DFT results

BaSrHf2O6 (Fm-3m, cubic) / SevenNet-l3i5 (machine-learned potential) / energy relative to the P4/mmm ordering with 33% unlike pairs: 4.445 meV per atom